DFT results

PBE+D3(BJ) predicts that PbSrGe<sub>2</sub>O<sub>6</sub> (P4/mmm) has a V/N of 12 Å³/atom.
HSE06@PBE predicts that rock-salt CsCl (Fm-3m) (-2% biaxial strain in the (001) plane) has a theoretical band gap E<sub>g</sub> of 6.3 eV. Measurements on unstrained CsCl (Pm-3m) find a band gap of 8.3 eV.